Simulation summary

trigonal MoCl6 (No. 162), at a pressure of 2 GPa by r2SCAN+D3(BJ) (remark: doubtful) → electron effective mass 0.84 m_e
orthorhombic Ba3Sn2Ge2 (No. 71) by DFT (r2SCAN) → formation energy -0.66 eV/atom